Simulation summary

GGA-PBEsol run on cobalt phosphoselenide (space group P2₁3, #198), neutral Co-on-Se antisite defect (Co_Se), 48-atom supercell, elemental reference states finished: defect formation enthalpy ΔHf = 3.38 eV
LDA run on Zn₄Al₃ (space group P6₃/m, #176), neutral Zn-on-Al antisite defect (Zn_Al), Al-rich limit, 28-atom supercell (remark: doubtful: it includes the strain energy of another functional's geometry) finished: defect formation enthalpy ΔHf = -0.12 eV